{"compound": "Ba3SrTa2O9", "space_group": "P-3m1", "system": "+2.4% biaxial strain in the (10-10) plane, other dimensions held", "method": "PET-OMat-S (machine-learned potential)", "lowest zone-center optical phonon frequency (negative if imaginary) [cm⁻¹]": -79.68}
{"compound": "SiGe9", "space_group": "I-4m2", "system": "+1.6% uniaxial strain along [110], other dimensions held", "method": "LDA", "lowest zone-center optical phonon frequency (negative if imaginary) [cm⁻¹]": 64.88}